First-principles data

1. Al4 Co3 Ru1 [P4/mmm, #123]: DFT-PBEsol bulk modulus B 199 GPa
2. SnZnSe2 [P4/mmm]: PET-OMAD-S (machine-learned potential) bulk modulus B 62 GPa
3. Cd1 Ni7 [Fm-3m, #225]: DFT-PBEsol bulk modulus B 200 GPa
4. PdAu6Sn [I4/mmm]: DFT-r2SCAN bulk modulus B 143 GPa
5. Ag1 Au6 Pt1 [I4/mmm, #139], on the lattice of MgPtAu6: MACE-MPA-0 (machine-learned potential) bulk modulus B 143 GPa
6. La1 S2 Tl1 [R-3m, #166]: MACE-MPA-0 (machine-learned potential) bulk modulus B 39 GPa
7. Ag1 Cu2 Ni3 [P-3m1, #164]: DFT-r2SCAN bulk modulus B 171 GPa
8. Ge1 Hg1 Pb2 Te4 [Cmmm, #65]: PET-MAD-S 1.6 (machine-learned potential) bulk modulus B 40 GPa